Calculated properties

With r²SCAN+SOC, we obtain for p-type carriers in NH₆InP₂O₆ (P6₃mc) a thermopower at 600 K for a doping level of 1e+18 cm⁻³ of 702 uV/K, a thermopower at 600 K for a doping level of 1e+19 cm⁻³ of 503 uV/K, a thermopower at 600 K for a doping level of 1e+20 cm⁻³ of 305 uV/K and a thermopower at 600 K for a doping level of 1e+21 cm⁻³ of 111 uV/K.
Calculations on electrons in Cu2CdGeTeSe3 (Cm) with HSE06+SOC yield a thermopower at 600 K for a doping level of 1e+18 cm⁻³ of -316 uV/K, a thermopower at 600 K for a doping level of 1e+19 cm⁻³ of -163 uV/K and a thermopower at 600 K for a doping level of 1e+20 cm⁻³ of -87 uV/K.
With r²SCAN+SOC, we obtain for holes in TiAsTe (Immm) (remark: The undoped crystal's own electrons and holes change the coefficient by 10 μV/K or more up to 10²¹ per cm³ at 300 K, up to 10²¹ at 600 K and up to 10²¹ at 900 K, and the second set's often at heavier doping and lower temperature too. Those values, of which some even have their sign reversed, hang on the overlap, and on giving electrons and holes the same relaxation time. r2SCAN can close a real gap. HSE06 gives these bands no gap) a thermopower at 600 K for a doping level of 1e+18 cm⁻³ of -6 uV/K, a thermopower at 600 K for a doping level of 1e+19 cm⁻³ of -5 uV/K, a thermopower at 600 K for a doping level of 1e+20 cm⁻³ of 2 uV/K and a thermopower at 600 K for a doping level of 1e+21 cm⁻³ of 33 uV/K.
With r²SCAN+SOC, we obtain for electron transport in Rh₂ThB₂C (I4/mmm) (remark: The undoped crystal's own electrons and holes change the coefficient by 10 μV/K or more up to 10²¹ per cm³ at 300 K, up to 10²¹ at 600 K and up to 10²¹ at 900 K, and the second set's often at heavier doping and lower temperature too. Those values, of which some even have their sign reversed, hang on the overlap, and on giving electrons and holes the same relaxation time. r2SCAN can close a real gap) a thermopower at 600 K for a doping level of 1e+18 cm⁻³ of -1 uV/K, a thermopower at 600 K for a doping level of 1e+19 cm⁻³ of -1 uV/K, a thermopower at 600 K for a doping level of 1e+20 cm⁻³ of -1 uV/K and a thermopower at 600 K for a doping level of 1e+21 cm⁻³ of -3 uV/K.
With HSE06+SOC, we obtain for electrons in chalcopyrite MgSnAs2 (I-42d) a thermopower at 600 K for a doping level of 1e+18 cm⁻³ of -294 uV/K, a thermopower at 600 K for a doping level of 1e+19 cm⁻³ of -126 uV/K and a thermopower at 600 K for a doping level of 1e+20 cm⁻³ of -69 uV/K.
Calculations on electron transport in LiAs (lithium monoarsenide) (P2₁/c) with r²SCAN+SOC (remark: The undoped crystal's own electrons and holes change the coefficient by 10 μV/K or more up to 10¹⁸ per cm³ at 600 K and up to 10¹⁹ at 900 K, and the second set's often at heavier doping and lower temperature too. Those values hang on the gap, and on giving electrons and holes the same relaxation time. r2SCAN usually makes a gap too narrow. HSE06 gives these bands a gap of 0.98 eV) yield a thermopower at 600 K for a doping level of 1e+18 cm⁻³ of -571 uV/K, a thermopower at 600 K for a doping level of 1e+19 cm⁻³ of -388 uV/K, a thermopower at 600 K for a doping level of 1e+20 cm⁻³ of -203 uV/K and a thermopower at 600 K for a doping level of 1e+21 cm⁻³ of -83 uV/K.
With HSE06+SOC, we obtain for p-type carriers in KSbP₂S₆ (P2₁) a thermopower at 600 K for a doping level of 1e+18 cm⁻³ of 721 uV/K, a thermopower at 600 K for a doping level of 1e+19 cm⁻³ of 523 uV/K, a thermopower at 600 K for a doping level of 1e+20 cm⁻³ of 329 uV/K and a thermopower at 600 K for a doping level of 1e+21 cm⁻³ of 158 uV/K.
Calculations on p-type carriers in ZnS (zinc monosulfide) (P3m1) with r²SCAN+SOC yield a thermopower at 600 K for a doping level of 1e+18 cm⁻³ of 665 uV/K, a thermopower at 600 K for a doping level of 1e+19 cm⁻³ of 468 uV/K, a thermopower at 600 K for a doping level of 1e+20 cm⁻³ of 275 uV/K and a thermopower at 600 K for a doping level of 1e+21 cm⁻³ of 111 uV/K.
With r²SCAN+SOC, we obtain for electron transport in Ga₂Zn₂O₅ (R3m) a thermopower at 600 K for a doping level of 1e+18 cm⁻³ of -399 uV/K, a thermopower at 600 K for a doping level of 1e+19 cm⁻³ of -209 uV/K and a thermopower at 600 K for a doping level of 1e+20 cm⁻³ of -69 uV/K.
Calculations on p-type carriers in Sc₂Ba₃TeO₉ (P6₃mc) with HSE06+SOC yield a thermopower at 600 K for a doping level of 1e+18 cm⁻³ of 761 uV/K, a thermopower at 600 K for a doping level of 1e+19 cm⁻³ of 563 uV/K, a thermopower at 600 K for a doping level of 1e+20 cm⁻³ of 369 uV/K and a thermopower at 600 K for a doping level of 1e+21 cm⁻³ of 198 uV/K.
Calculations on electrons in NaCuTe (P4/nmm) with r²SCAN+SOC yield a thermopower at 600 K for a doping level of 1e+18 cm⁻³ of -342 uV/K, a thermopower at 600 K for a doping level of 1e+19 cm⁻³ of -167 uV/K and a thermopower at 600 K for a doping level of 1e+20 cm⁻³ of -115 uV/K.
With r²SCAN+SOC, we obtain for holes in La3RuI3 (P21/m) (remark: The undoped crystal's own electrons and holes change the coefficient by 10 μV/K or more up to 10²⁰ per cm³ at 300 K, up to 10²⁰ at 600 K and up to 10²¹ at 900 K, and the second set's often at heavier doping and lower temperature too. Those values hang on the overlap, and on giving electrons and holes the same relaxation time. r2SCAN can close a real gap. HSE06 gives these bands a gap of 0.14 eV) a thermopower at 600 K for a doping level of 1e+18 cm⁻³ of 19 uV/K, a thermopower at 600 K for a doping level of 1e+19 cm⁻³ of 21 uV/K, a thermopower at 600 K for a doping level of 1e+20 cm⁻³ of 41 uV/K and a thermopower at 600 K for a doping level of 1e+21 cm⁻³ of 52 uV/K.
Calculations on p-type carriers in hexagonal GaInO₃ with r²SCAN+SOC yield a thermopower at 600 K for a doping level of 1e+18 cm⁻³ of 844 uV/K, a thermopower at 600 K for a doping level of 1e+19 cm⁻³ of 646 uV/K, a thermopower at 600 K for a doping level of 1e+20 cm⁻³ of 448 uV/K and a thermopower at 600 K for a doping level of 1e+21 cm⁻³ of 254 uV/K.
Calculations on electron transport in monoclinic germanium monoarsenide (C2/m) with r²SCAN+SOC (remark: The undoped crystal's own electrons and holes change the coefficient by 10 μV/K or more up to 10¹⁹ per cm³ at 900 K, and the second set's often at heavier doping and lower temperature too. Those values hang on the gap, and on giving electrons and holes the same relaxation time. r2SCAN usually makes a gap too narrow. HSE06 gives these bands a gap of 0.93 eV) yield a thermopower at 600 K for a doping level of 1e+18 cm⁻³ of -573 uV/K, a thermopower at 600 K for a doping level of 1e+19 cm⁻³ of -388 uV/K, a thermopower at 600 K for a doping level of 1e+20 cm⁻³ of -227 uV/K and a thermopower at 600 K for a doping level of 1e+21 cm⁻³ of -96 uV/K.
Calculations on electron transport in TlMg₂Li (Fm-3m) with HSE06+SOC yield a thermopower at 600 K for a doping level of 1e+18 cm⁻³ of -12 uV/K, a thermopower at 600 K for a doping level of 1e+19 cm⁻³ of -12 uV/K, a thermopower at 600 K for a doping level of 1e+20 cm⁻³ of -13 uV/K and a thermopower at 600 K for a doping level of 1e+21 cm⁻³ of -17 uV/K.
With r²SCAN+SOC, we obtain for p-type carriers in Re₂Th₂Si₂C (C2/m) (remark: The undoped crystal's own electrons and holes change the coefficient by 10 μV/K or more up to 10²¹ per cm³ at 300 K, up to 10²¹ at 600 K and up to 10²¹ at 900 K, and the second set's often at heavier doping and lower temperature too. Those values, of which some even have their sign reversed, hang on the overlap, and on giving electrons and holes the same relaxation time. r2SCAN can close a real gap. HSE06 gives these bands no gap) a thermopower at 600 K for a doping level of 1e+18 cm⁻³ of -9 uV/K, a thermopower at 600 K for a doping level of 1e+19 cm⁻³ of -9 uV/K, a thermopower at 600 K for a doping level of 1e+20 cm⁻³ of -6 uV/K and a thermopower at 600 K for a doping level of 1e+21 cm⁻³ of 22 uV/K.
With r²SCAN+SOC, we obtain for p-type carriers in In₂CaBa₂O₆ (I4/mmm) a thermopower at 600 K for a doping level of 1e+18 cm⁻³ of 633 uV/K, a thermopower at 600 K for a doping level of 1e+19 cm⁻³ of 435 uV/K, a thermopower at 600 K for a doping level of 1e+20 cm⁻³ of 243 uV/K and a thermopower at 600 K for a doping level of 1e+21 cm⁻³ of 95 uV/K.
With HSE06+SOC, we obtain for electron transport in monoclinic aluminum orthoniobate a thermopower at 600 K for a doping level of 1e+18 cm⁻³ of -703 uV/K, a thermopower at 600 K for a doping level of 1e+19 cm⁻³ of -505 uV/K, a thermopower at 600 K for a doping level of 1e+20 cm⁻³ of -308 uV/K and a thermopower at 600 K for a doping level of 1e+21 cm⁻³ of -122 uV/K.
With HSE06+SOC, we obtain for electron transport in scheelite lutetium orthoniobate a thermopower at 600 K for a doping level of 1e+18 cm⁻³ of -814 uV/K, a thermopower at 600 K for a doping level of 1e+19 cm⁻³ of -616 uV/K, a thermopower at 600 K for a doping level of 1e+20 cm⁻³ of -418 uV/K and a thermopower at 600 K for a doping level of 1e+21 cm⁻³ of -220 uV/K.
With r²SCAN+SOC, we obtain for electron transport in cubic double perovskite BiKRb₂F₆ (remark: The electrons are so heavy that they may hop rather than move in bands, which the calculation assumes) a thermopower at 600 K for a doping level of 1e+18 cm⁻³ of -794 uV/K, a thermopower at 600 K for a doping level of 1e+19 cm⁻³ of -595 uV/K, a thermopower at 600 K for a doping level of 1e+20 cm⁻³ of -396 uV/K and a thermopower at 600 K for a doping level of 1e+21 cm⁻³ of -191 uV/K.
With HSE06+SOC, we obtain for electron transport in andalusite-type Al₂GeO₅ a thermopower at 600 K for a doping level of 1e+18 cm⁻³ of -471 uV/K, a thermopower at 600 K for a doping level of 1e+19 cm⁻³ of -276 uV/K and a thermopower at 600 K for a doping level of 1e+20 cm⁻³ of -108 uV/K.